HSE06 predicts that Zr3GeO7 (R3m) has a computed band-gap energy of 4.03 eV.

PBEsol gives Y2ReOs3 (P6_3/mmc) a clean-limit coherence length of 17 nm, a product λ⟨ω²⟩ of EPC constant and mean square phonon frequency of 215 meV², a spread of SC gap Δ(k) over the FS of 34 %, an intrinsic London penetration depth of 66 nm and a logarithmically averaged phonon energy ħω_log of 12.1 meV.